First-principles data

At the r²SCAN+rVV10 level, the ligand transfer O* + COF2 → O-COF* + F*, which hands F to a top Zr atom (originally bonded to 6 O) on unmodified (1̄11) face of monoclinic-phase ZrO₂ (1.33 nm² cell) (remark: not checked against measurements; a higher saddle may lie on the way; a lower path may exist; the ligand ends on another atom; the saddle covers only a later part of the step; the saddle covers only part of the step) shows a backward reaction barrier of 1.24 eV.
At the HSE06-D3(BJ)//r²SCAN+rVV10 level, the reaction Mg (adatom) + Ga (top layer) → Mg (top layer) + Ga (adatom) (an adatom's exchange into the top layer) on adsorbate-free GaP(110) (1.25 nm² cell) (remark: not checked against measurements) shows a backward reaction barrier of 1.26 eV.
At the HSE06-D3(BJ)//r²SCAN+rVV10 with a ωB97M-V cluster correction level, the etch step (*O)2SiF2 + HF(g) + NH3(g) → (*O)SiF3 + *OH + NH3(g) (HF breaking the Si-O back bond, with NH3 as the proton's relay; once the site has reacted with 1 HF) on α-cristobalite SiO₂(101) surface with a coverage of 4.9 F/nm² (1.63 nm² cell) (remark: r2SCAN+rVV10 missed its lab check on barriers; a barrierless path may exist; a higher saddle may lie on the way; the saddle covers only a later part of the step; the saddle covers only part of the step) shows a reverse barrier from the adsorbed products of 0.19 eV.
According to RPBE, a near-interface Si dangling bond backed by three Si, Al₂O₃ on Si(001) (0.5 Å into the Si from interface 2, the lower (001) face of Si against Al2O3, total charge 0, reaction: among the atoms of Si-Cl + H2O, a step that breaks Si-Cl, Al-O and O-H and forms Si-O, Al-Cl and O-H) (remark: one path at one site in one model; a more direct path may be much lower; the products have a lower arrangement; not checked against measurements) has an activation energy for the reverse reaction, Ea,r of 0.89 eV.
At the HSE06-D3(BJ)//r²SCAN+rVV10 level, the etch step (*Si)2(*SiCl)SiCl + ClF(g) → (*Si)2SiClF + *SiCl2 (ClF breaking the Si-Si dimer bond) on Cl-Si(100) surface (2×1, 1 Cl on each dimer atom) (1.18 nm² cell) (remark: r2SCAN+rVV10 missed its lab check on barriers; a lower path may exist; for an etchant aimed at that atom, though a free one may go elsewhere; the molecule's second half may instead land elsewhere or escape) shows a ΔE‡_rev of 4.07 eV.
At the rev-vdW-DF2//r²SCAN+rVV10 level, the reaction O-ZnEt* + H2O → O-Zn(OH)* + C2H6 (co-reactant's ligand exchange; following O-H* + ZnEt2 → O-ZnEt* + C2H6; the grafted Zn is bonded to one O and one OH of the surface) on rutile SnO₂(110), hydroxylated with 4.7 terminal OH/nm² and 4.7 bridging OH/nm² (1.29 nm² cell) (remark: r2SCAN+rVV10 missed its lab check on barriers; a lower path may exist; other bonds change too; sensitive to the slab's thickness) shows a reverse barrier from the adsorbed products of 1.49 eV.
According to HSE06, dangling bond on a silicon atom with two Si and one O nearest neighbors, in the vicinity of the SiO₂/Si(001) interface (1.2 Å into the Si from interface 1, total charge 0, reaction: Si-H + HCl → Si-Cl + H2) (remark: one path at one site in one model; not checked against measurements) has an activation energy for the reverse reaction, Ea,r of 2.25 eV.
At the HSE06-D3(BJ)//r²SCAN+rVV10 with a ωB97M-V cluster correction level, the etch step (*Si)GeCl3 → *SiCl + GeCl2(g) (GeCl2 leaving; once the site has reacted with 2 Cl2) on (100)-oriented Si₀.₅Ge₀.₅ with a 2×1 surface whose dimer atoms each carry one Cl (at the Ge that starts bonded to Cl at 2.18, Cl at 2.18, Cl at 2.20, Cl at 2.77 and Si at 2.53 Å, whose 2.18 Å bond breaks, whose 2.53 Å bond breaks, 1.22 nm² cell) (remark: r2SCAN+rVV10 missed its lab check on barriers; a lower path may exist; includes the strain of a crowded layer; may include the relief of strain in an etched pit; one random arrangement of the alloy; other bonds change too) shows a reverse barrier from the adsorbed products of 1.14 eV.